Crystal & Space group & Theory & Remark & E_f [eV/atom] \\
\hline
In2Ni4Sb2Ti3Zr & C2, monoclinic & HSE06 hybrid DFT & - & -0.59 \\
Mg2Pd5Pt7Sc2 & I-42m, tetragonal & r2SCAN+SOC & doubtful: it includes the strain energy of another functional's geometry & -0.78 \\
BGaLa3 & C2/m, monoclinic & DFT (PBEsol) & - & -0.15 \\
D03 Fe3Ge & - & DFT-LDA & doubtful: it includes the strain energy of another functional's geometry & -0.13 \\
AgCo2Cu4In3 & Amm2, orthorhombic & HSE06 hybrid DFT & doubtful: it includes the strain energy of another functional's geometry & 0.08 \\
NbPd12TaZn2 & I4/mmm, tetragonal & r2SCAN meta-GGA & - & -0.48 \\
Al3IrNi2Y3 & P-62m, hexagonal & DFT (PBEsol) & - & -0.68 \\
Sb2SeY3 & P-3m1, trigonal & r2SCAN+D3(BJ)-ATM & doubtful: it includes the strain energy of another functional's geometry & -1.65 \\
C3Ge2Sn3 & R3m, rhombohedral & revTPSS & - & 0.68 \\
SrRh2Ga2 & I4/mmm & HSE06 hybrid DFT & doubtful: it includes the strain energy of another functional's geometry & -0.84 \\
Mg2N2Zn & C2/m, monoclinic & r2SCAN meta-GGA & - & -0.60 \\
La2Pd2Te & P4/mbm, tetragonal & DFT (PBEsol) & - & -1.05 \\